DFT results

Compound; Space group; Theory; Result
NpBaLiSe3; Cmcm, #63; r²SCAN+rVV10; "magnitude of the Ba quadrupole coupling constant 13.9 MHz; position of the highest-frequency peak in the barium NQR spectrum 7.60 MHz"
V5NbSb2; P-4m2, #115; r²SCAN; "magnitude of the Sb quadrupole coupling constant 43.6 MHz; position of the highest-frequency peak in the antimony NQR spectrum 13.0 MHz"
Ba2Sr6MnTi7O22; Cmm2; r²SCAN+U; "magnitude of the Mn quadrupole coupling constant 119 MHz; position of the highest-frequency peak in the manganese NQR spectrum 35.6 MHz"
Cu6Pd12Ta; R-3, #148; r²SCAN; "magnitude of the Cu quadrupole coupling constant 4.31 MHz; position of the highest-frequency peak in the copper NQR spectrum 2.30 MHz"
AgRhS2O8; C2/m, #12; r²SCAN; "magnitude of the S quadrupole coupling constant 4.69 MHz; position of the highest-frequency peak in the sulfur NQR spectrum 2.35 MHz"
La2In8Al; P4/mmm; r²SCAN; "magnitude of the Al quadrupole coupling constant 0.827 MHz; position of the highest-frequency peak in the aluminum NQR spectrum 0.248 MHz"
Ba2UVO6; R-3m; r²SCAN+U; "magnitude of the V quadrupole coupling constant 9.78 MHz; position of the highest-frequency peak in the vanadium NQR spectrum 2.10 MHz; main component V_zz of the EFG tensor at O 1.35 ×10²¹ V/m²; η_Q(O) 0.64; magnitude of the O quadrupole coupling constant 0.834 MHz; position of the highest-frequency peak in the oxygen NQR spectrum 0.234 MHz"
Cr2AlNa3Se6; C2/m, #12; r²SCAN; "magnitude of the Cr quadrupole coupling constant 2.17 MHz; position of the highest-frequency peak in the chromium NQR spectrum 1.08 MHz"
RuMgSi; I4mm, #107; r²SCAN; "magnitude of the Ru quadrupole coupling constant 20.9 MHz; position of the highest-frequency peak in the ruthenium NQR spectrum 6.27 MHz; main component V_zz of the EFG tensor at Si -0.07 ×10²¹ V/m²; η_Q(Si) 0.00"
In3Zr5Mg; P63/mcm, #193; r²SCAN; "magnitude of the In quadrupole coupling constant 111 MHz; position of the highest-frequency peak in the indium NQR spectrum 17.7 MHz"
Y4GeSe2S; P2/m, #10; r²SCAN; "magnitude of the S quadrupole coupling constant 1.98 MHz; position of the highest-frequency peak in the sulfur NQR spectrum 0.998 MHz"
MnSrF4; Cmc21, #36; r²SCAN+U; "magnitude of the Mn quadrupole coupling constant 17.7 MHz; position of the highest-frequency peak in the manganese NQR spectrum 5.28 MHz"
KBi3O4Cl2; Cmcm; r²SCAN; "magnitude of the O quadrupole coupling constant 4.46 MHz; position of the highest-frequency peak in the oxygen NQR spectrum 1.32 MHz"
RhLa2SrO6; P21/c, #14; r²SCAN; "magnitude of the Sr quadrupole coupling constant 26.0 MHz; position of the highest-frequency peak in the strontium NQR spectrum 4.11 MHz; main component V_zz of the EFG tensor at Rh -17.5 ×10²¹ V/m²; η_Q(Rh) 0.26"
MgNaBr2Cl; Cmcm, #63; r²SCAN; "magnitude of the Mg quadrupole coupling constant 0.730 MHz; position of the highest-frequency peak in the magnesium NQR spectrum 0.210 MHz; main component V_zz of the EFG tensor at Br -12.8 ×10²¹ V/m²; η_Q(Br) 0.32; magnitude of the Br quadrupole coupling constant 95.9 MHz; position of the highest-frequency peak in the bromine NQR spectrum 48.8 MHz"
MnRu2Ge; P4/mmm, #123; r²SCAN; "magnitude of the Mn quadrupole coupling constant 21.1 MHz; position of the highest-frequency peak in the manganese NQR spectrum 6.34 MHz; main component V_zz of the EFG tensor at Ge 4.37 ×10²¹ V/m²; η_Q(Ge) 0.00; magnitude of the Ge quadrupole coupling constant 20.7 MHz; position of the highest-frequency peak in the germanium NQR spectrum 3.45 MHz"
AlNi9As2; P4/mmm, #123; r²SCAN; "magnitude of the As quadrupole coupling constant 8.90 MHz; position of the highest-frequency peak in the arsenic NQR spectrum 4.45 MHz"
ZnSc2Sb; Amm2, #38; r²SCAN; "magnitude of the Sb quadrupole coupling constant 100 MHz; position of the highest-frequency peak in the antimony NQR spectrum 27.8 MHz"
ZrTa2W; P4/mmm; r²SCAN; "magnitude of the Ta quadrupole coupling constant 553 MHz; position of the highest-frequency peak in the tantalum NQR spectrum 118 MHz; main component V_zz of the EFG tensor at W 3.66 ×10²¹ V/m²; η_Q(W) 0.00"
Ni7CaSr2B2; R-3m, #166; r²SCAN; "magnitude of the Ca quadrupole coupling constant 5.87 MHz; position of the highest-frequency peak in the calcium NQR spectrum 1.26 MHz; main component V_zz of the EFG tensor at B -0.36 ×10²¹ V/m²; η_Q(B) 0.00; magnitude of the B quadrupole coupling constant 0.354 MHz; position of the highest-frequency peak in the boron NQR spectrum 0.177 MHz"
NaLiNiPO4F; P21/c, #14; r²SCAN+U; "magnitude of the Li quadrupole coupling constant 0.115 MHz; position of the highest-frequency peak in the lithium NQR spectrum 0.064 MHz; main component V_zz of the EFG tensor at Ni -2.44 ×10²¹ V/m²; η_Q(Ni) 0.17; magnitude of the Ni quadrupole coupling constant 9.56 MHz; position of the highest-frequency peak in the nickel NQR spectrum 4.80 MHz"
MgZnS2; P-4m2; r²SCAN; "magnitude of the Zn quadrupole coupling constant 2.42 MHz; position of the highest-frequency peak in the zinc NQR spectrum 0.727 MHz; main component V_zz of the EFG tensor at S -4.41 ×10²¹ V/m²; η_Q(S) 0.97; magnitude of the S quadrupole coupling constant 7.40 MHz; position of the highest-frequency peak in the sulfur NQR spectrum 4.24 MHz"
K2CeCu2S4; C2/m; r²SCAN; "magnitude of the Cu quadrupole coupling constant 5.92 MHz; position of the highest-frequency peak in the copper NQR spectrum 3.33 MHz"
Rh3ZrSc2; Cmmm, #65; r²SCAN; "magnitude of the Zr quadrupole coupling constant 3.22 MHz; position of the highest-frequency peak in the zirconium NQR spectrum 0.960 MHz"
Al4GaPd3La2; P-4m2, #115; r²SCAN; "magnitude of the Ga quadrupole coupling constant 31.1 MHz; position of the highest-frequency peak in the gallium NQR spectrum 15.6 MHz"
boyleite (ZnSO4·4H2O); -; r²SCAN+rVV10; "magnitude of the S quadrupole coupling constant 1.79 MHz; position of the highest-frequency peak in the sulfur NQR spectrum 0.969 MHz"
LaCoPN; P4/nmm; r²SCAN; "magnitude of the Co quadrupole coupling constant 42.6 MHz; position of the highest-frequency peak in the cobalt NQR spectrum 9.13 MHz; main component V_zz of the EFG tensor at P 4.06 ×10²¹ V/m²; η_Q(P) 0.00; main component V_zz of the EFG tensor at N 2.22 ×10²¹ V/m²; η_Q(N) 0.00"
GaRuSc4; P4/mmm, #123; r²SCAN; "magnitude of the Ga quadrupole coupling constant 23.1 MHz; position of the highest-frequency peak in the gallium NQR spectrum 11.6 MHz"
CaSbF5; P21/c, #14; r²SCAN; "magnitude of the Sb quadrupole coupling constant 385 MHz; position of the highest-frequency peak in the antimony NQR spectrum 115 MHz"
SrNiPt2Ga4; R-3m; r²SCAN; "magnitude of the Ni quadrupole coupling constant 2.12 MHz; position of the highest-frequency peak in the nickel NQR spectrum 1.06 MHz"
InZn6Sr12; Im-3, #204; r²SCAN; "magnitude of the Zn quadrupole coupling constant 10.6 MHz; position of the highest-frequency peak in the zinc NQR spectrum 2.94 MHz; main component V_zz of the EFG tensor at In 0.00 ×10²¹ V/m²"
HfTiCAs; P-3m1; r²SCAN; "magnitude of the Ti quadrupole coupling constant 2.88 MHz; position of the highest-frequency peak in the titanium NQR spectrum 0.618 MHz; main component V_zz of the EFG tensor at As -4.73 ×10²¹ V/m²; η_Q(As) 0.00; magnitude of the As quadrupole coupling constant 35.5 MHz; position of the highest-frequency peak in the arsenic NQR spectrum 17.8 MHz"